When an N atom (bonded to 2 C and Si) of intact adsorbed SiH(NMe2)3 on bare NiAl(110) (coverage 1.08 per nm²) is calculated with PBEsol ΔSCF on r2SCAN+rVV10 geometries (remark: its lab check passed, but had no case like this; at best metastable, as a reacted form is lower; the hole is probably overscreened in this small cell; a charge-transfer final state, so the main line may lie higher), the Fermi-referenced N 1s XPS binding energy calibrated to a single measured peak is 400.18 eV.
We ran ωB97M-V//ωB97X-D3(BJ) on gaseous ReMe4 (name: tetramethylrhenium) and found that its multiplicity of the most stable spin state is 2.
We ran RPBE on rescaled r2SCAN geometries on F in an interstitial position (F_i) in CTa (Fm-3m) (minimum-energy configuration, F_C plus kicked-out C, F coordination 6 Ta + 4 C, off-lattice host C, F2(g) as the F reservoir) (remark: not checked against measurements) and found that its energy of solution ΔE_sol (ZPE not included) is 3.06 eV and its impurity solution energy after r2SCAN zero-point correction is 3.09 eV.
When a Pt atom (bonded to 8 C) of intact adsorbed Pt(MeCp)Me3 on Ir(111) with a quarter monolayer of O adsorbed at fcc hollows in a (2×2) pattern (adsorbate coverage of 0.98 per nm²) is calculated with PBEsol ΔSCF on r2SCAN+rVV10 geometries (remark: not checked against measurements; less sure for a transition metal in a compound), the core-level Pt 4f7/2 binding-energy shift (relative to Pt bonded to 8 C in gaseous Pt(MeCp)Me3, after adding the adsorbate-free surface's work function) is 0.10 eV.
When gaseous SiMe3Br (name: bromotrimethylsilane) is calculated with r2SCAN-D4//ωB97X-D3(BJ) (remark: not checked against measurements), the vertical ionisation energy (VIE) is 9.66 eV and the adiabatic IE is 9.40 eV.
When Cl trapped at a vacancy of Si in TiSi2 (Fddd) (Cl next to 5 Ti and 9 Si, including the vacancy's formation, Cl taken from Cl2 gas, removed Si referred to the pure element) is calculated with r2SCAN (remark: not checked against measurements), the energy of solution ΔE_sol (ZPE not included) is 1.02 eV and the solution energy E_sol including zero-point energy is 1.04 eV.
When the reaction Mo(NMe2)4 → Mo(NMe2)3* + NMe2* (with further changes of bonds; Mo(NMe2)4 = tetrakis(dimethylamido)molybdenum) on wurtzite CoO(0001) with 5.7 bridging OH per nm² (a model of native cobalt oxide) (surface cell area 1.40 nm²) is calculated with r2SCAN+rVV10, the Mo–O separation at the saddle point for the bond that forms is 2.09 Å, the N–Co separation at the saddle point for the bond that forms is 2.05 Å, the d_TS(Mo–N) of the bond cleaved in the reaction is 2.99 Å and the lower bound on the imaginary frequency of the transition state is 87 cm-1.
When Au3Cd (Pm-3m) is calculated with r2SCAN + Boltzmann transport with electron-phonon scattering (remark: this method missed its lab check), the resistivity due to electron-phonon scattering at 295 K is 6.21 μΩ-cm and the EMFP at 295 K (ρλ product / phonon-limited resistivity) is 14.2 nm.
We ran CCSD(T)//ωB97X-D3(BJ) on the gas-phase ion-pair formation e⁻ + GeH3(vinyl) → GeH3⁻ + C2H3⁺ + e⁻ (remark: not checked against measurements) and found that its thermochemical onset at 0 K is 10.67 eV.
We ran DD-RSH-CAM on Ga incorporated on the Zn sublattice (Ga_Zn) in inverse spinel O4SnZn2 (P4122) (at the 4a Wyckoff position with 6 O nearest neighbours, average distance 2.13 Å) (remark: a further charge may be stable; this method missed its lab check) and found that its max. stable charge state q is 1 e and its minimum stable charge q_min is 0.00 e.
When an O atom (bonded to 1 H at 1.04 Å, 1 C at 1.53 Å and 1 Si at 1.79 Å; bonded to the added H; 0.3 Å into the amorphous SiO2 from the interface) at interstitial H (charge +1; 0.5 Å into the amorphous SiO2 from the interface) in a stack of SiO2/4H-SiC(1-100) is calculated with r2SCAN ΔSCF on HSE06 geometries (remark: atoms' shifts narrowly missed their lab check; one small model of the interface), the O 1s BE shift (reference: mean peak position inside the amorphous SiO2, defect absent) is 2.30 eV.
When an antiparallel bilayer of BN with its upper layer shifted 1/6 of the cell's long diagonal from Ab Ac stacking (sites lettered from the bottom, anions in capitals, Ab Ba is at 1/3) is calculated with r2SCAN+rVV10 (remark: not checked against measurements), the energy relative to Ab Ba stacking is 13.46 meV per unit cell and the vertical distance between the nearest atomic planes of adjacent layers is 3.427 Å.